The band of the bend of SiH bonded to three Si (8 modes per cell) at the reacting site after the step Si-H* + MoCl5 → Si-MoCl4* + HCl on H–Si(100)(2×1) with one Si–H bond per dimer atom (1.2 nm² cell) was studied in r²SCAN+rVV10 (remark: the product may have lower forms), where its intensity-weighted average harmonic wavenumber equals 627 1/cm and its harmonic frequency of the deuterated isotopologue (D replacing H) equals 463 1/cm.
The band of the Si-O stretch of O bonded to Hf and Si (one mode per cell) at the reacting site after the step O-H* + Hf(NEtMe)4 → O-Hf(NEtMe)3* + HNEtMe on α-cristobalite SiO2(101) slab bearing 4.9 single silanols (≡Si-OH) per square nanometer of surface (1.6 nm² cell) was studied in rev-vdW-DF2 (remark: such values missed their lab check in r2SCAN+rVV10; the product may have lower forms), where its harmonic frequency equals 1030 1/cm.
Within rev-vdW-DF2, the band of the O-H stretch of hydrogen-bonded OH bonded to two Al (the highest in wavenumber of 3 such; one mode per cell) at the reacting site after the step O-H* + MoF6 → O-MoF5* + HF on hydroxylated (0001) surface of α-Al2O3 at a bridging OH coverage of 15.3 nm⁻² (1.4 nm² cell) (remark: such values missed their lab check in r2SCAN+rVV10; the product may have lower forms) is found to have a harmonic frequency of 3692 1/cm.
The band of the rock of NH2 bonded to Si (2 modes per cell) at the reacting site before the step N-H* + SiMe2(NMe2)2 → N-SiMe(NMe2)2* + CH4 on β-Si3N4(0001) covered with NH2 (6.0 nm⁻²) and NH (6.0 nm⁻²) (1.5 nm² cell) was studied in rev-vdW-DF2 (remark: such values missed their lab check in r2SCAN+rVV10; less sure, as it couples to atoms that were held), where its intensity-weighted average harmonic wavenumber equals 871 1/cm.
The band of the symmetric Mo-O stretch of O bonded to Hf and Mo (mixed with the skeletal bend at Hf bonded to seven O; one mode per cell) at the reacting site after the step O-H* + MoO2Cl2 → O-MoO2Cl* + HCl on hydroxylated monoclinic HfO2(-111) slab carrying 2.3 bridging and 2.3 terminal OH groups per square nanometer (1.3 nm² cell) was studied in r²SCAN+rVV10 (remark: such values missed their lab check in r2SCAN+rVV10; the product may have lower forms), where its harmonic frequency equals 877 1/cm and its harmonic frequency of the deuterated isotopologue (D replacing H) equals 877 1/cm.
Within PBEsol, the band of the O-H stretch of hydrogen-bonded OH bonded to Si (12 modes per cell) on 4H-SiC(0001) passivated with one OH group per surface silicon (1.0 nm² cell) (remark: an idealized termination) is found to have an intensity-weighted average harmonic wavenumber of 3459 1/cm.